{"formula": "hexagonal La3CuSnSe7", "sg": "P6_3, no. 173", "case": "(10-10) slab, top layer a half-occupied layer of Cu, then Se, from the bulk band edges", "xc": "hybrid DFT (HSE06)", "ionization potential [eV]": 5.71}